When an ultrathin sheet of monoclinic Ga3In3SSe5 (space group Cm) (2-layer) is calculated with DFT (LDA), the electron affinity is 4.62 eV.
We ran DFT (r2SCAN) on a monoclinic Au3Si2Sr(100) slab (space group C2/m) (thickness t = 14.6 Å) and found that its surface energy is 0.89 J/m².
We ran MACE-MPA-0 (machine-learned potential) on a neutral Ge-on-Sn antisite in SnGe6 (space group R-3m) (42-atom cell, Ge-rich) and found that its defect formation energy is 0.05 eV.
We ran hybrid DFT (HSE06) on Cd3Zn2S3Te2 (space group Cm) and found that its energy of formation is -0.72 eV per atom.